First-principles data

Compound & Space group & Method & Result \\
\hline
Y$_{5}$InGa$_{2}$ & I4/mcm, #140 & r2SCAN meta-GGA & resistivity–mean free path product along the worst axis 79.6 ×10⁻¹⁶ Ω m²; degree of transport spin polarisation -11 % \\
InTeBr & P2$_{1}$/c, #14 & r²SCAN+rVV10 & effective mass m$_{n}$* for electrons 3° away from [101] 0.45 mₑ; electron effective mass m$_{e}$* along the b direction 0.48 mₑ; effective mass m$_{n}$* for electrons 6° away from [10$\bar{1}$] 2.1 mₑ \\